Simulation summary

CH2CNC* on Ru(10-15) by rev-vdW-DF2 -> shortest adsorbate-to-substrate C–Ru bond distance 2.00 Å, maximum C–N bond distance in the adsorbate 1.38 Å, d(C–C) in the adsorbate 1.43 Å, maximum C–H bond distance in the adsorbate 1.10 Å